Simulation summary

Crystal & Symmetry & System & Theory & Remark & Result \\
\hline
Ba3Sc2WO9 & P-3m1 & (10-11) surface, ending in ScO2 over BaO and, on the other side, ending in BaO over ScO2 & r2SCAN meta-GGA & - & mean specific surface energy 1.32 J m-2; occupied surface-state level above the bulk VBM 0.34 eV; mean tensile surface stress averaged over in-plane directions 0.1 N/m \\
Cd$_2$Sn$_2$Sb$_3$As & C2, #5 & (100) surface, 2 Sb termination above CdSn & r2SCAN+rVV10 & - & vacuum work function 5.03 eV \\
C$_5$H$_4$N$_2$O$_5$Pb & P2$_1$/c, #14 & (011) surface, HO termination above CN (out of C$_2$H$_5$ON$_2$), CH$_5$ON (out of C$_2$H$_5$ON$_2$) and C, from the bulk band edges & r2SCAN+rVV10 & - & ionization potential (IP) 6.42 eV \\
B1 tantalum monocarbide & - & V$_{C}$ migration, path: the easiest & r2SCAN on a learned potential's paths & - & diffusion energy barrier 3.73 eV \\
Ba2P2S6 & P21/c & Br on S's site, site 4e at 0.31 0.53 0.25, in the growth that favours it most & r2SCAN+rVV10 with HSE06 band edges & - & energy of formation for net charge +1 with the electron chemical potential at the VBM -0.58 eV; energy of formation for net charge 0 with the electron chemical potential at the VBM 1.54 eV; energy of formation for net charge -1 with the electron chemical potential at the VBM 3.76 eV \\
Ag$_{25}$Bi$_3$O$_{18}$ & P-3, #147 & Ag vacancy (V$_{Ag}$), site 1a at 0 0 0, in equilibrium with the phases into which the crystal would decompose & r2SCAN with HSE06 band edges & further charges may be stable & midgap formation energy 0.69 eV \\
BaMgGe & P4/nmm, #129 & neutral Mg vacancy (V$_{Mg}$), Mg-rich & r2SCAN meta-GGA & - & defect formation energy (no ionic relaxation) 2.23 eV \\
Zr2TiAg & P4/mmm & (101) surface, ending in half a plane of Ti over Zr & r2SCAN meta-GGA & - & E$_{surf}$ 1.76 J m-2 \\
Ba$_{12}$Ga$_3$O$_4$ & Im-3, #204 & (100) surface, Ba$_4$Ga$_2$ (out of Ba$_4$Ga$_3$) termination above 2 Ba & r2SCAN+rVV10 & - & vacuum work function 2.34 eV \\
Al$_2$AsP & P-4m2, #115 & Mg substituting for Al (Mg$_{Al}$) & r2SCAN with HSE06 band edges & further charges may be stable & acceptor level (−1/0) above E$_v$ 0.50 eV; acceptor level (−1/0) below E$_c$ 1.42 eV \\
CoRu$_7$ & P-6m2, #187 & (10-10) surface, CoRu termination above 2 Ru & r2SCAN meta-GGA & - & vacuum work function 4.87 eV \\
Ho$_2$Ni$_2$In & Cmmm, #65 & (001) surface, 2 Ho termination above Ni$_2$In and, on the other side, Ni$_2$In termination above 2 Ho & r2SCAN meta-GGA & - & mean specific surface energy 1.54 J m-2; mean tensile surface stress averaged over in-plane directions 1.2 N/m \\
vacancy-ordered double perovskite rubidium hexaiodopalladate(IV) & - & (100) surface, a half layer of Rb termination above I & r2SCAN+rVV10 & - & E$_{surf}$ 0.26 J m-2 \\
CuBSeS & Cc & Se on S's site, in the growth that favours it most & r2SCAN with HSE06 band edges & - & midgap formation energy 0.13 eV \\
Y$_2$ZnS$_4$ & Pnma, #62 & antisite Zn on the S sublattice (Zn$_{S}$), site 8d at 0.17 0.52 0.25 & r2SCAN with HSE06 band edges & further charges may be stable & zero-phonon transition energy for hole capture by the q = +3 defect 1.71 eV; Franck-Condon shift d$_{FC}$ for capture of a hole by a center of charge +3 1.25 eV; mean phonon energy ħω for hole capture at q = +3 20 meV; lower limit of the Huang-Rhys parameter for hole capture at q = +3 63.0; classical energy barrier for hole capture by multiphonon emission at charge +3 0.04 eV \\
SrAu$_2$SiTe$_4$ & I222, #23 & (001) surface, 2 Te termination above SrAu$_2$Si, from the bulk band edges & HSE06 hybrid DFT & - & ionization potential (IP) 5.07 eV \\
pseudobrookite-type Ga$_2$TiO$_5$ & - & (011) surface, a half layer of O termination above GaTiO & r2SCAN meta-GGA & - & E$_{surf}$ 0.85 J m-2 \\
geikielite (magnesium metatitanate) & - & O vacancy (V$_{O}$) & r2SCAN with HSE06 band edges & further charges may be stable & double donor level (+1/+2) above E$_v$ 3.61 eV; double donor level (+1/+2) below E$_c$ 1.70 eV; donor level (0/+1) above E$_v$ 4.10 eV; donor level (0/+1) below E$_c$ 1.21 eV \\
Zr$_6$CuBi$_2$ & P-62m, #189 & neutral Zr vacancy (V$_{Zr}$), site 3f at 0.4 0 0, Zr-rich & r2SCAN meta-GGA & - & defect formation energy (no ionic relaxation) 2.63 eV; change in total magnetization 0.0 Bohr magnetons \\
disilver trioxide (Ag$_2$O$_3$) & Fdd2, #43 & (010) surface, O termination above Ag, from the bulk band edges & r2SCAN meta-GGA & - & ionization potential (IP) 6.82 eV \\
Sc2Zn3 & Cmcm & (021) surface, ending in Zn over Sc & r2SCAN meta-GGA & - & vacuum work function 3.53 eV \\
Rb2Li14Pb3O14 & Immm & Pb vacancy, site 4i at 0 0 0.23 & r2SCAN with HSE06 band edges & - & emission FWHM at 300 K for electron capture in charge state +1 0.63 eV \\
alpha-aluminium oxide & R-3c, #167 & H–Zr defect pair (H$_{i}$–Zr$_{Al}$) & HSE06 hybrid DFT & - & complex binding energy (energy cost of separating the pair) for Zr$_{Al}^{+1}$ + H$_{i}^{+1}$ -> (Zr$_{Al}$-H$_{i}$)$^{+2}$ -0.24 eV; complex binding energy (energy cost of separating the pair) for Zr$_{Al}^{+1}$ + H$_{i}^{-1}$ -> (Zr$_{Al}$-H$_{i}$)$^{0}$ 2.22 eV; complex binding energy (energy cost of separating the pair) for Zr$_{Al}^{0}$ + H$_{i}^{-1}$ -> (Zr$_{Al}$-H$_{i}$)$^{-1}$ 1.38 eV; complex binding energy (energy cost of separating the pair) for Zr$_{Al}^{-1}$ + H$_{i}^{-1}$ -> (Zr$_{Al}$-H$_{i}$)$^{-2}$ 0.75 eV \\
Be$_2$TeS & I-42d, #122 & N substituting for S (N$_{S}$) & r2SCAN with HSE06 band edges & further charges may be stable & acceptor level (−1/0) above E$_v$ 0.48 eV; acceptor level (−1/0) below E$_c$ 2.51 eV \\